Calculated properties

Pca2_1 ZrO$_2$ (101) slab in vacuum (8 cation layers), polar axis c, with 1 HF taken up on each face per 37 Å² cell by r2SCAN on r2SCAN+rVV10 geometries (remark: not checked against measurements) -> ΔE$_{bulk}$ of the parent phase relative to the m-phase (P21/c) 50.0 meV per cation
Pca2_1 Hf$_{0.5}$Zr$_{0.5}$O$_2$ (011) slab in vacuum (16 cation layers), polar axis c, Hf and Zr in alternate planes, bare by r2SCAN+rVV10 (remark: not checked against measurements) -> ΔE$_{bulk}$ of the parent phase relative to the m-phase (P21/c) 38.7 meV per cation
Pca2_1 HfO$_2$ (101) slab in vacuum (8 cation layers), polar axis c, with 1 × (O replaced by 2 Cl) on each face per 36 Å² cell by LDA on r2SCAN+rVV10 geometries (remark: not checked against measurements) -> ΔE$_{bulk}$ of the parent phase relative to the m-phase (P21/c) 48.6 meV per cation